Simulation summary

OH-terminated α-cristobalite SiO2(101) with 4.9 single Si-OH groups per nm², band of the bend of OH bonded to Si (mixed with the Si-O stretch of OH bonded to Si; 2 modes per cell) at the reacting site before the step O-SiMe3* + GaMe3 → O-GaMe2* + SiMe4 (earlier: SiMe3(NMe2) binds at O-H and loses NMe2 as HNMe2), 1.6 nm² cell | rev-vdW-DF2 (remark: such values missed their lab check in r2SCAN+rVV10) | harmonic freq. (intensity-weighted avg.): 879 cm^-1